First-principles data

[r2SCAN] orthorhombic HfZr₂C (No. 20): V/N = 18.8 Å3/atom
[r2SCAN] SrN (C2/m): max. atomic moment = 0.25 Bohr magnetons, saturation magnetization = 0.00 T, energy change from FM to the most stable non-FM ordering = -63 meV per magnetic atom
[r²SCAN+rVV10] hexagonal Nb₂Te₃ (No. 194): V/N = 24.9 Å3/atom
[r2SCAN] cubic ScAgSn (No. 216), (110) face: work function Φ = 4.13 eV
[PBEsol+DMFT at 600 K with a fixed double counting] tetragonal LiZn₃Ti₂V₂N₈ (No. 81), double counting: fixed, bands: pbesol, kelvin: 600: magnetic-ion contribution to the states at the poorer edge of the DMFT gap (0 if there is no gap or a wide band sets it) = 0.00 %
[r2SCAN] rhombohedral In₆O₈(O₂) (No. 148): V/N = 12.9 Å3/atom
[r²SCAN+rVV10] monoclinic YBiCoS₅ (No. 4): mass per unit volume = 5.32 g cm⁻³, energy above the convex hull of competing phases = 96 meV/atom, E_coh per atom = 4.40 eV per atom
[r2SCAN] cubic Li₃MgNiZn₃P₄ (No. 215): V/N = 15.3 Å3/atom
[r2SCAN] tetragonal AcNiO₂ (No. 123): net magnetization = 0.00 μ_B/atom
[r2SCAN] triclinic Ta₂NbO₈ (No. 2): G = 66 GPa, elastic modulus = 178 GPa
[r²SCAN+rVV10] orthorhombic IrAsS₃ (No. 62): V/N = 21.4 Å3/atom
[r²SCAN+rVV10] Ge2S4F (P21/c): mass per unit volume = 2.99 g cm⁻³, energy above the convex hull of competing phases = 19 meV/atom, E_coh per atom = 3.79 eV per atom
[r²SCAN+rVV10] orthorhombic LiBa₄GaSb₄ (No. 23): V/N = 36.0 Å3/atom
[r2SCAN] Mn2TiO6 (P21): enthalpy of formation = -2.38 eV per atom
[PET-MAD, harmonic, on a structure that the potential relaxed and DFT didn't] orthorhombic Ca₂GaSnN₃ (No. 62): minimum optical mode frequency at Γ from a machine-learning force field (MLFF, imaginary modes negative) = 61 1/cm, maximum phonon frequency at Γ from a machine-learned interatomic potential (no NAC) = 743 1/cm, lowest phonon frequency at cell-doubling wavevectors from a machine-learning potential (negative if imaginary) = 37 1/cm, frequency of the most unstable phonon mode with a machine-learned interatomic potential (negative, or 0 if all modes are stable) = 0 1/cm, upper limit of the phonon spectrum predicted by an ML potential = 743 1/cm, first moment of the normalised phonon DOS from a machine-learned potential = 296 1/cm
[r2SCAN] monoclinic BaBi₂SnS₆ (No. 11): V/N = 25.1 Å3/atom
[r2SCAN] cubic ScNi₂ (No. 227), (110) face, ISPIN = 1: surface energy per unit area = 2.12 J m⁻²
[r2SCAN] tetragonal ordered Cs₁.₅Li₀.₅Sr₃Si₈ (No. 122), (112) face: surface energy per unit area = 0.44 J m⁻²
[r2SCAN] tetragonal V₂Mn (No. 139): V/N = 12.4 Å3/atom
[r²SCAN+U] bixbyite-type ferric oxide: stabilization energy of the most stable spin configuration found, collinear or not, relative to the trial's own configuration = 0.0 meV per magnetic atom, noncollinear stabilization energy with the crystal structure held fixed = 4.2 meV per magnetic atom, stabilisation energy of non-collinear magnetic order with respect to the lowest-energy collinear order = 0.0 meV per magnetic atom, energy lowering from the most stable planar or collinear to a non-coplanar spin structure = 0.0 meV per magnetic atom, stabilization energy of the lowest collinear or noncollinear state relative to the ferromagnet = 126 meV per magnetic atom, net magnetization after relaxing the spin orientations = 0.00 T
[r²SCAN+rVV10] Nb3S4 (Pnnm): max. atomic moment = 0.80 Bohr magnetons, saturation magnetization = 0.00 T, abs(P(E_F)) = 0.00 %, energy change from FM to the most stable non-FM ordering = -53 meV per magnetic atom
[r2SCAN] orthorhombic Ag₂Zn₂O₅ (No. 33): net magnetization = 0.00 μ_B/atom
[r2SCAN] hexagonal Sc₂O₃ (scandium oxide) (No. 185): enthalpy of formation = -3.74 eV per atom; vs experiment: Sc2O3 (Ia-3): formation enthalpy = -1905 kJ/mol
[r2SCAN] triclinic Ag₂CuSO₃F₄ (No. 1): enthalpy of formation = -1.37 eV per atom